Formula, System, Functional, Remark, Segregation energy relative to a substitutional site in bulk Mo (negative = favorable segregation) [eV]
zinc at the Σ11 (113)[1-10] symmetric tilt boundary of body-centered cubic Mo, "solute on the Mo site 2.3 Å away from the interface plane, boundary area of 0.99 nm² per solute atom", DFT (r2SCAN), this method missed its lab check, -0.25